Sc3InCr2O12 [Amm2] by HSE06 -> median optical transition energy 7.241 eV
Co2Pt2Ni3 [C2/m], (100) surface, 4.0 Å film by BEEF-vdW -> net magnetic moment μ 1.02 μB per atom